Calculated properties

monoclinic Sb$_{2}$Se$_{5}$ in P2$_{1}$, monoclinic | DFT-HSE06 | calculated energy band gap: 0.76 eV
trigonal Ir$_{3}$Ge$_{2}$ in P$\bar{3}$m1, trigonal | DFT-r2SCAN | mass per unit volume: 15.65 g/cm³ | energy above the convex hull of competing phases: 94 meV atom⁻¹ | E$_{coh}$: 6.00 eV per atom | electronic DOS g(E$_{F}$): 0.22 per eV per atom